DFT results

MnIn2S2Se2 (C2), spins up-up-down | LDA | net magnetization 0.2 μ_B/atom
CoCd2 (Fddd) | PBEsol | net magnetization 0.4 μ_B/atom
La2NiAlO6 (R-3), spins alternating (10-11) planes | HISS | net magnetization 0.0 μ_B/atom
VMnIrRh (Pmmm), +1.5% biaxial strain in the (001) plane | optB88-vdW (remark: doubtful) | net magnetization 0.4 μ_B/atom
HfFeIr6 (Fm-3m) | PBEsol (remark: not the ground state) | net magnetization 0.3 μ_B/atom
Sr2RuAlO6 (Fm-3m) | BLYP (remark: not the ground state) | net magnetization 0.2 μ_B/atom
CaCrF6 (R-3) | r2SCAN+SOC | net magnetization 0.2 μ_B/atom
Co8Ge (I4/mmm) | PBEsol | net magnetization 1.3 μ_B/atom